Simulation summary

Formula & Space group & Method & Remark & Result \\
\hline
CuSbSe & Pmn2$_1$ & r2SCAN meta-GGA & - & bulk modulus 73 GPa \\
NaUTiO$_5$ & C2/c & r²SCAN+U & - & magnetic moment 0.00 μB/atom \\
BaAlSi & Pnma & r2SCAN meta-GGA & - & states at the Fermi level per eV per atom of its element (Ba 5d) 0.30; states at the Fermi level per eV per atom of its element (Al 3p) 0.18; states at the Fermi level per eV per atom of its element (Si 3p) 0.18 \\
NaBaGaS$_3$ & Pnma & r2SCAN meta-GGA & - & band centre from the valence band top (filled shells, S 3p) -1.68 eV \\
Ni3OF5 & P2/m & r²SCAN+U & - & mean Bader basin volume (Ni) 8.6 Å³; mean Bader basin volume (O) 12.3 Å³; mean Bader basin volume (F) 12.2 Å³ \\
Y3InC3 & Pmma & r2SCAN meta-GGA & - & field gradient Vzz (In) -12.1 ×10²¹ V/m²; field gradient's asymmetry (In) 0.06; quadrupole coupling size (In) 226 MHz; highest NQR line (In) 37.6 MHz \\
La$_2$H$_2$I$_3$Cl & P3m1 & r²SCAN+rVV10 & - & electron mass (in the ab plane) 1.3 m_e \\
C9H11CuNO3 & P-1 & HSE06 hybrid DFT & - & calculated band gap 4.14 eV \\
KFeSe2 & C2/c & HSE06 hybrid DFT & - & calculated band gap 1.98 eV \\
Ta4NbRu5 & P4/mmm & r2SCAN meta-GGA & - & mean Bader basin volume (Ta) 13.2 Å³; mean Bader basin volume (Nb) 14.8 Å³; mean Bader basin volume (Ru) 18.1 Å³ \\
Sr$_3$PdSn$_3$Bi$_2$ & P$\bar{6}$2m & r²SCAN+rVV10 & - & states at the Fermi level per eV per atom of its element (Sr 4d) 0.28; states at the Fermi level per eV per atom of its element (Pd 4d) 0.31; states at the Fermi level per eV per atom of its element (Sn 5s) 0.090; states at the Fermi level per eV per atom of its element (Sn 5p) 0.49; states at the Fermi level per eV per atom of its element (Bi 6s) 0.040; states at the Fermi level per eV per atom of its element (Bi 6p) 0.36 \\
WMo2Se2S4 & P3m1 & r²SCAN+rVV10 & - & electrons per atom (filled shells, W 5d) 4.9; electrons per atom (filled shells, Mo 4d) 5.2; band centre from the valence band top (filled shells, Mo 4d) -3.28 eV; electrons per atom (filled shells, Se 4p) 4.2; band centre from the valence band top (filled shells, Se 4p) -3.34 eV; electrons per atom (filled shells, S 3p) 4.3 \\
Ti$_6$NiPt$_5$ & C2/m & r2SCAN meta-GGA & - & states at the Fermi level per eV per atom of its element (Ti 3d) 0.86; states at the Fermi level per eV per atom of its element (Ni 3d) 0.56; states at the Fermi level per eV per atom of its element (Pt 5d) 0.22 \\
ScMg14Zr & P4/mmm & r2SCAN meta-GGA & - & wavelength (dip in reflectance) 490 nm; reflectance (dip in reflectance) 67 % \\
Hf$_2$Ti$_3$Cu$_2$ & R3m & r2SCAN meta-GGA & - & nearest neighbours (Ti–Cu) 2.51 Å; nearest neighbours (Hf–Cu) 2.73 Å \\
intermetallic Y6IrBi2 & P-62m, No. 189 & r²SCAN+rVV10 & - & electrons per atom (filled shells, Bi 6p) 3.8; band centre from the Fermi level (filled shells, Bi 6p) -3.08 eV \\
Zn$_2$GaSn & I$\bar{4}$2d & r2SCAN meta-GGA & elastically unstable & density 6.55 g/cm³ \\
ZnInF3 & Pm-3m & r²SCAN+SOC & - & valence spin splitting 0.00 meV; valence spin splitting coefficient α 0.00 eV Å; conduction spin splitting 0.00 meV; conduction spin splitting coefficient α 0.00 eV Å \\
FeV$_5$Te$_{12}$ & P2$_1$/m & r²SCAN+rVV10 & - & nearest neighbours (Fe–Te) 2.63 Å; nearest neighbours (V–Te) 2.65 Å \\
CsTlFeBr$_4$ & P2$_1$/m & r²SCAN+U+rVV10 & - & field gradient Vzz (Cs) 3.26 ×10²¹ V/m²; field gradient's asymmetry (Cs) 0.51; quadrupole coupling size (Cs) 0.271 MHz; highest NQR line (Cs) 0.056 MHz; field gradient Vzz (Tl) 7.16 ×10²¹ V/m²; field gradient's asymmetry (Tl) 0.49 \\
Au$_2$AlSn & R$\bar{3}$m & r2SCAN meta-GGA & - & nearest neighbours (Au–Al) 2.63 Å; nearest neighbours (Au–Sn) 2.99 Å \\
SrPt & Pnma & r2SCAN meta-GGA & - & interband onset 0.34 eV; sunlight absorbed by an opaque piece 52 %; daylight through a 10 nm film 37 %; width of hyperbolic range 0.00 eV; mean interband ε2 from 800 to 2500 nm 28 \\
Sc$_6$VTe$_2$ & P$\bar{6}$2m & r2SCAN meta-GGA & - & log moment slope with log volume 1.87; hydrostatic bulk modulus 63.2 GPa \\
KAgHfSeS$_2$ & P2$_1$/m & r²SCAN shifted to the HSE06 gap & - & calculated onset above band gap 1.05 eV; onset of direct absorption at 10 per μm 2.92 eV; direct absorption at 589 nm 0.66 per μm; efficiency of an ideal solar cell 0.5 μm thick by direct absorption 15.0 % \\
Ti$_2$Pd$_2$Au$_3$ & C2/m & r2SCAN meta-GGA & - & colour CIELAB (L*) 79; colour CIELAB (a*) -1; colour CIELAB (b*) 3; colour CIELAB (C*) 3 \\
Hf$_2$Fe$_5$GeB$_2$ & P4/mbm & r²SCAN+SOC & - & orbital moments (spins along c, Hf) -0.004 μB; orbital moments (spins along a, Hf) -0.005 μB \\
K$_2$SrPuF$_8$ & I$\bar{4}$m2 & HSE06 hybrid DFT & - & calculated band gap 3.92 eV \\
Ca$_2$Ru$_2$B$_2$C & C2/m & r2SCAN meta-GGA & - & permittivity at 633 nm (ε1) 5.2; permittivity at 633 nm (ε2) 9.2 \\
LiN & Immm & r2SCAN meta-GGA & - & permittivity at 633 nm (ε1) -5.6; permittivity at 633 nm (ε2) 9.6 \\
SrZn$_4$ & I4/mmm & r2SCAN meta-GGA & - & elastic constant (C11) 98.2 GPa; elastic constant (C12) 18.1 GPa; elastic constant (C13) 48.1 GPa; elastic constant (C33) 74.9 GPa; elastic constant (C44) 30.1 GPa; elastic constant (C66) 17.3 GPa \\
SrBeAsF & P4/nmm & HSE06 hybrid DFT & - & calculated band gap 1.80 eV \\
NbRu$_3$ & I4/mmm & r2SCAN meta-GGA & - & interband ε2 (0.5 eV) 135; interband ε2 (0.75 eV) 94; interband ε2 (1 eV) 65; interband ε2 (1.25 eV) 47; interband ε2 (1.5 eV) 44; interband ε2 (2 eV) 34 \\